Computed values

CaBe2(BO3)2 [C2/c, no. 15] / DFT (r2SCAN) / ΔE_f -2.91 eV atom⁻¹
TaNbB2 [I41md] / DFT (PBE) / D_calc 10.75 g/cm3 / formation energy ΔE_cp relative to the most competing phases 21 meV/atom / cohesive energy per atom 7.70 eV atom⁻¹ / DOS(E_F) 0.26 per eV per atom